Simulation summary

compound & symmetry & theory & result \\
\hline
orthorhombic Cs2ZnTiS4 & Fddd & r²SCAN+rVV10 shifted to the HSE06 gap & refractive index at 589 nm for light polarized along a 2.23; index of refraction for b-polarized light (589 nm) 2.10; c-axis refractive index at 589 nm 2.08 \\
triclinic cadmium hydrazinium sulfate & P-1 & r²SCAN+rVV10 shifted to the HSE06 gap & RI at 589 nm (26° from the c axis) 1.62; n (λ = 589 nm, E at 45° to a) 1.63; refractive index at 589 nm in a direction 43° from the b axis 1.63 \\